First-principles data

With Boltzmann equation in the hybrid HSE06, with C's mass set to 72.6, we obtain for magnesite (magnesium carbonate) (temperature: 300, grain: 20, mass of: C, mass: 72.6) a mean lattice thermal conductivity in grains of 20 nm at 300 K by the Boltzmann equation in HSE06, with one element's mass changed of 6.12 W/(m K).
Calculations on Si₁₆BC₁₄N [No. 25] with r2SCANh yield a density of 3.22 g/cm³ and an energy above competing phases of 49 meV/atom.
With Meep, on r2SCAN with the gap of HSE06, we obtain for SrGa₂O₄ (strontium gallate) [No. 14] a wire-grid extinction ratio at 193 nm of 6.9 dB and a wire-grid transmittance at 193 nm of 64 %.
With HSE06, we obtain for YBiB₁₅C₁₁N₁₅H₂₆Te₃ [No. 1] a calculated least direct gap of 1.80 eV.
Calculations on Bi₂Al₄O₉ [No. 55] with r2SCAN+rVV10 yield a frequency of ²⁰⁹Bi's highest NQR line of 93.8 MHz.
Calculations on Sr₃LaAgMn₂O₉ [No. 107] with r2SCAN+U yield a density of 6.02 g/cm³, an energy above competing phases of 61 meV/atom and a states at Fermi level of 0.04 per eV per atom.
Calculations on NiCu₃Zn₂ [No. 123] with revTPSS yield a formation energy of -0.1 eV/atom.
With r2SCAN, we obtain for K₅AlO₄ [No. 61] (temperature: 300) a lattice thermal conductivity in its best direction at 300 K by the Boltzmann equation in r2SCAN of 0.93 W/(m K), a mean lattice thermal conductivity with one isotope of each element at 300 K by the Boltzmann equation in r2SCAN of 0.89 W/(m K), a share of the heat-carrying phonons' scattering that is by four-phonon collisions at 300 K by the Boltzmann equation in r2SCAN of 12.3 %, a free path beyond which half of the heat is carried at 300 K by the Boltzmann equation in r2SCAN of 13.2 nm, a lattice thermal conductivity along a at 300 K by the Boltzmann equation in r2SCAN of 0.86 W/(m K) and a lattice thermal conductivity along b at 300 K by the Boltzmann equation in r2SCAN of 0.93 W/(m K).
Calculations on Na₃Au₂InO₄ [No. 23] with r2SCAN yield a formation energy of -1.1 eV/atom.
Calculations on CoNi₄Be₈ [No. 139] with r2SCAN yield a calculated band gap of 0.0 eV.
With HSE06, we obtain for CaAl₉Bi₂Sb₇Te [No. 160] a calculated band gap of 0.8 eV.
Calculations on BaNd₂MnSeS₄ [No. 12] with r2SCAN (remark: 4f moments left out) yield a largest atomic moment of 4.00 μB, a magnetisation of 0.00 T and a lead of parallel spins over the best other order of -28 meV per magnetic atom.